DFT results

PtWNb6 [I4/mmm] by DFT-PBEsol → minimum optical phonon frequency ω_min at the Γ point (imaginary modes negative) 105.0 cm-1
hafnium(IV) silicate [P63mc] by MACE-MPA-0 (machine-learned potential) → minimum optical phonon frequency ω_min at the Γ point (imaginary modes negative) 25.02 cm-1